Calculated properties

- TiPd₂, slab model of the (001) surface, about 9 Å thick: vdW-DF3-opt2 WF 5.00 eV